Calculated properties

formula & system & functional & remark & result \\
\hline
amorphous InGaZnO4 & In atom (bonded to 5 O at 2.03 to 2.22 Å), defect-free, quenched sample 1 & HSE06 on r²SCAN geometries & such values missed their lab check, which had only other elements; a learned potential made the glass & indium-115 quadrupolar coupling C_Q 199 MHz \\
In$_{2}$O$_{3}$ with an amorphous structure & In atom (bonded to 5 O at 2.04 to 2.42 Å), undefected host, quenched structure no. 2 & HSE06 on r²SCAN geometries & such values missed their lab check, which had only other elements; a learned potential made the glass & indium-115 quadrupolar coupling C_Q 123 MHz \\
amorphous In-Ga-Zn oxide (In:Ga:Zn = 4:2:3) & In atom (bonded to 6 O; 3.09 Å from the defect) at interstitial H (charge +1; as a hydroxyl; nearest metals Ga at 2.3 Å, Zn at 2.4 Å, Ga at 2.8 Å, In at 3.1 Å and Zn at 3.2 Å) & r²SCAN & such values missed their lab check, which had only other elements; a learned potential made the glass & indium-115 quadrupolar coupling C_Q -144 MHz; quadrupolar asymmetry 0.75 \\
amorphous phase of In-Ga-Zn-O with 4:1:1 cation stoichiometry & In atom (bonded to 5 O and 1 H; to 6 O without the defect; 2.28 Å from the defect) at an O vacancy holding one H (charge +1; as H on metal; the missing O was bonded to 2 In, 1 Ga and 1 Zn; nearest metals Ga at 2.0 Å, Zn at 2.2 Å, In at 2.4 Å, In at 2.6 Å and In at 2.8 Å) & r²SCAN & such values missed their lab check, which had only other elements; a learned potential made the glass & indium-115 quadrupolar coupling C_Q 270 MHz; quadrupolar asymmetry 0.41 \\
amorphous phase of In-Ga-Zn-O with 1:1:4 cation stoichiometry & In atom (bonded to 5 O; to 6 O without the defect; 2.60 Å from the defect) at an O vacancy holding two H (charge +2; as one H on metal and a hydroxyl; the missing O was bonded to 1 In and 3 Zn; nearest metals Zn at 1.9 Å, Zn at 2.0 Å, Zn at 2.4 Å, In at 2.6 Å and Ga at 3.1 Å) & r²SCAN & such values missed their lab check, which had only other elements; a learned potential made the glass & indium-115 quadrupolar coupling C_Q 90 MHz; quadrupolar asymmetry 0.58 \\
amorphous phase of In-Ga-Zn-O with 10:1:1 cation stoichiometry & In atom (neighbours O at 2.09, 2.11, 2.19 and 2.24 Å; H at 1.85 Å; nearest metal In at 3.25 Å; 1.85 Å from the defect) at an O vacancy holding one H (charge +1; as H on metal; the missing O was bonded to 4 In; nearest metals In at 2.2 Å, In at 2.2 Å, In at 2.5 Å, In at 3.1 Å and Zn at 3.4 Å) & r²SCAN & such values missed their lab check, which had only other elements; a learned potential made the glass & indium-115 quadrupolar coupling C_Q -174 MHz; quadrupolar asymmetry 0.17 \\
amorphous In-Ga-Zn oxide (In:Ga:Zn = 5:1:3) & In atom (bonded to 5 O at 2.08 to 2.31 Å), defect-free, quenched sample 3 & r²SCAN & such values missed their lab check, which had only other elements; a learned potential made the glass & indium-115 quadrupolar coupling C_Q 179 MHz; quadrupolar asymmetry 0.78 \\
a-InGaO (In:Ga = 3:1) & In atom (neighbours O at 2.07, 2.10, 2.11, 2.19 and 2.23 Å; nearest metal In at 3.22 Å; 2.44 Å from the defect) at interstitial H (charge +1; as a hydroxyl; nearest metals In at 2.4 Å, Ga at 2.6 Å, In at 2.7 Å, In at 2.9 Å and Ga at 3.2 Å) & r²SCAN & such values missed their lab check, which had only other elements; a learned potential made the glass & indium-115 quadrupolar coupling C_Q -101 MHz; quadrupolar asymmetry 0.71 \\